According to r2SCAN+U, BaFe(PO4)(OH) (P212121) has a zz component of the H electric-field-gradient tensor in its principal axis system of 4.20 ×10²¹ V/m², a H-site field-gradient asymmetry parameter of 0.07, an abs(CQ) for H of 0.290 MHz, a highest H NQR frequency of 0.223 MHz, a zz component of the P electric-field-gradient tensor in its principal axis system of 1.01 ×10²¹ V/m² and a P-site field-gradient asymmetry parameter of 0.29.
At the r2SCAN meta-GGA level, La6Ag3N2 (I4/mmm) shows a zz component of the N electric-field-gradient tensor in its principal axis system of -1.19 ×10²¹ V/m², a N-site field-gradient asymmetry parameter of 0.00, an abs(CQ) for N of 0.588 MHz and a highest N NQR frequency of 0.441 MHz.
According to r2SCAN meta-GGA, CaLaMg2Co (P4/mmm) has a zz component of the Co electric-field-gradient tensor in its principal axis system of 4.90 ×10²¹ V/m², a Co-site field-gradient asymmetry parameter of 0.00, an abs(CQ) for Co of 49.7 MHz and a highest Co NQR frequency of 10.7 MHz.
At the r2SCAN meta-GGA level, La2Al3 (Fdd2) shows a zz component of the La electric-field-gradient tensor in its principal axis system of 4.88 ×10²¹ V/m², a La-site field-gradient asymmetry parameter of 0.65, an abs(CQ) for La of 24.3 MHz and a highest La NQR frequency of 4.98 MHz.